Computed values

ordered BaAgCuSe1.5S0.5 (space group Cm)
functional: r2SCAN+SOC
remark: doubtful: the cell and its end members may not have kept one structure
mixing energy relative to BaAgCuSe2 and BaAgCuS2 in the Cmme structure: -0.703 meV/atom

BaAgCuSeS (space group C2/m)
functional: hybrid DFT (HSE06)
remark: doubtful: the cell and its end members may not have kept one structure
mixing energy relative to BaAgCuSe2 and BaAgCuS2 in the Cmme structure: 7.353 meV/atom